Computed values

clean AlN(10-10) slab, etch step *AlCl2 + Cl2(g) → *AlCl2-Cl + Cl (on 1 Al and 1 N) (Cl2 splitting its Cl-Cl bond; once the site has reacted with 2 Cl2), surface unit cell of 0.93 nm² / r2SCAN+rVV10 / zero-point correction to the adsorption energy before reaction: 0.03 eV